Compound	Symmetry	Case	Functional	Remark	Result
NiSi2	Fm-3m	free-standing 1.14 nm thick (110) film, 6 atomic layers, 300 K, current along [001]	RPBE on rescaled r²SCAN geometries	not checked against measurements	ballistic electrical conductance per unit width with a rigid -0.2 eV shift of the Fermi level 6.88 G₀/nm; ballistic electrical conductance per unit width with a rigid -0.1 eV shift of the Fermi level 6.96 G₀/nm; ballistic electrical conductance per unit width with a rigid +0.1 eV shift of the Fermi level 7.94 G₀/nm; ballistic electrical conductance per unit width with a rigid +0.2 eV shift of the Fermi level 8.12 G₀/nm
the gas-phase dissociative ionization e⁻ + SnHI → SnI⁺ + H + 2 e⁻	-	-	B2GP-PLYP-D3(BJ)//ωB97X-D3(BJ)	not checked against measurements	minimum energy thermochemically required for the reaction at 0 K 9.31 eV
HfN	Fm-3m	Li on Hf's site, rich limits set by the pure elements or spontaneous vacancies, ignoring other compounds	PBEsol on r²SCAN geometries	not checked against measurements	defect formation energy of dissolved Li, Hf-rich chemical potentials, bulk Li reference 0.36 eV; defect formation energy of dissolved Li, N-rich chemical potentials, bulk Li reference -1.54 eV
amorphous InGaZnO4	-	O atom (bonded to 1 In, 1 Ga and 2 Zn; 3.68 Å from the defect) at interstitial H (charge +1; as a hydroxyl; nearest metals Zn at 2.5 Å, Zn at 2.5 Å, In at 2.6 Å, In at 2.8 Å and In at 3.1 Å)	DFT (r2SCAN)	not checked against measurements; a learned potential made the glass; includes a lasting rearrangement of the glass; without the cell's charged background, about 0.2 eV higher per unit of positive charge; with the core hole its sign may differ	O 1s binding energy shift without final-state effects, relative to the O average in the defect-free film 0.22 eV; defect-induced initial-state shift in the O 1s binding energy of the same atom 0.13 eV
Si	-	C–Zn defect pair (C_{Si}–Zn_{Si}), C3v-symmetric defect, net charge 0	HSE06 at r²SCAN's lattice	another spin is lower in r2SCAN	average C–Si bond length (3 bonds of the defect C, 64-site supercell, single k-point) 1.954 Å
gas-phase ion-pair formation e⁻ + GaMe2(OH2) → GaMe(OH2)⁺ + CH3⁻ + e⁻	-	-	PBE0-D3(BJ)//ωB97X-D3(BJ)	not checked against measurements	minimum energy thermochemically required for the reaction at 0 K 8.47 eV
bimolecular gas-phase exchange TaBr₅ + AlCl₃ → TaBr₄Cl + AlBrCl₂	-	-	collision-limit rate theory on ωB97M-V//ωB97X-D3(BJ)	not checked against measurements; no saddle was found, and the real rate may be far lower	upper-bound log₁₀[k_∞(100 °C)/(cm³ molec⁻¹ s⁻¹)] -9.7; upper-bound log₁₀[k_∞(200 °C)/(cm³ molec⁻¹ s⁻¹)] -9.6; upper-bound log₁₀[k_∞(300 °C)/(cm³ molec⁻¹ s⁻¹)] -9.6; upper-bound log₁₀[k_∞(400 °C)/(cm³ molec⁻¹ s⁻¹)] -9.6
gaseous PtOF⁻	-	triplet, anion of: fluorooxoplatinum	ωB97X-D3(BJ)	-	harmonic vibrational wavenumber (mode 1 of 4, in increasing order) 190 cm⁻¹; harmonic vibrational wavenumber (mode 2 of 4, in increasing order) 191 cm⁻¹; harmonic vibrational wavenumber (mode 3 of 4, in increasing order) 538 cm⁻¹; harmonic vibrational wavenumber (mode 4 of 4, in increasing order) 889 cm⁻¹
SiO₂(101) (α-cristobalite, single SiOH: 4.9 nm⁻²)	-	surface O atom (bonded to Si, and to Hf of the adsorbate; 0.3 Å below the adsorbate-free surface's top heavy atom) beside the adsorbed product of the step O-H* + HfBr4 → O-HfBr3* + HBr, surface concentration Γ = 0.61 nm⁻²	r²SCAN ΔSCF on r²SCAN+rVV10 geometries	its lab check passed, but had no case like this; the product may have lower forms	BE(O 1s) relative to E_vac of the surface prior to adsorption (single-line experimental calibration) 537.22 eV; O 1s binding energy shift relative to the substrate peak -0.75 eV; initial-state contribution to the substrate-referenced oxygen 1s binding-energy shift 0.00 eV; screening component of the substrate-referenced oxygen 1s binding-energy shift -0.75 eV
OH-covered monoclinic HfO₂(1̄11) (2.3 terminal OH nm⁻², 2.3 bridging OH nm⁻²)	-	band of the O-C stretch of CH3 bonded to O (the lower in wavenumber of 2 such; 2 modes per cell) at the reacting site after the step O-H* + Hf(OMe)4 → O-Hf(OMe)3* + MeOH, slab model with a cell area of 1.3 nm²	r²SCAN+rVV10	such values missed their lab check in r2SCAN+rVV10; the product may have lower forms	intensity-weighted ⟨ν̃_harm⟩ 1047 cm⁻¹; harmonic wavenumber ν̃ of the deuterated analogue (D instead of H) 1030 cm⁻¹
NiAl(110) (clean surface)	-	Cl atom (bonded to Al and 2 Ni of the surface) of reacted SnCl4 (split into Cl3Sn (on Al and Ni) and Cl (on Al and Ni)), surface concentration Γ = 1.08 nm⁻²	r²SCAN+rVV10	other products may be lower	r(Cl_ads–Al_surf) 2.27 Å; distance from Cl to the nearest surface Ni atom 2.38 Å; longest Cl–Ni bond length to the surface 2.55 Å; vertical distance above the highest heavy atom of the adsorbate-free surface 1.7 Å
gas-phase reaction Ti(OtBu)4 → Ti(OH)(OtBu)3 + Me2C=CH2	-	-	r²SCAN-D4//PBE0-D3(BJ)	not checked against measurements	one-step enthalpic barrier at 298 K 203.7 kJ mol⁻¹